Simulation summary

With HSE06@PBE, we obtain for Al2CS (R3m) (-3.6% (0001) biaxial strain) a calculated band gap of 1.53 eV.